Simulation summary

YAsS (Pnma) was studied in DFT (r2SCAN), where its highest mode slope equals 2.7 cm-1/GPa, its highest mode Gruneisen parameter equals 0.82 and its bulk modulus equals 88 GPa.

Within r2SCAN+U, VPdF₆ (P-1) (absolute temperature 300 K) is found to have a lattice thermal conductivity (a) of 4.9 W/(m K), a lattice thermal conductivity (b) of 5.1 W/(m K) and a lattice thermal conductivity (c) of 6.2 W/(m K).

Within DFT (r2SCAN), GaCsH₄ (Pnma) is found to have a mean on site force constant (Cs) of 24 N/m, a mean on site force constant (Ga) of 277 N/m and a mean on site force constant (H) of 80 N/m.

CaNi2Fe(PO4)3 (Imma) was studied in r2SCAN+U, where its magnetic moment equals 0.00 μB per atom.

Nb₃O₅ (Cc) was studied in DFT (r2SCAN), where its magnetic moment equals 0.00 μB per atom.

TmPb₂SbO₆ (R-3) was studied in DFT (r2SCAN) (remark: has imaginary modes), where its most imaginary phonon frequency equals -12 cm-1 and its highest phonon frequency equals 752 cm-1.

SrAg4In8 (I4/mmm) was studied in DFT (r2SCAN), where its phonon-limited resistivity at 300 K equals 24.0 μΩ cm.

Electrons in the conduction band of Al₄CdO₇ (C2/c) was studied in r2SCAN with spin–orbit coupling, where its Seebeck coefficient at 600 K (doping 1e+18 per cm³) equals -473 μV/K, its Seebeck coefficient at 600 K (doping 1e+19 per cm³) equals -278 μV/K and its Seebeck coefficient at 600 K (doping 1e+20 per cm³) equals -110 μV/K.